Computed values

Ba4SrO5 (I4/m) was studied in r2SCAN, where its net moment equals 0.00 μB per atom. CsKSi2 (I41/acd) was studied in r2SCAN, where its net moment equals 0.00 μB per atom.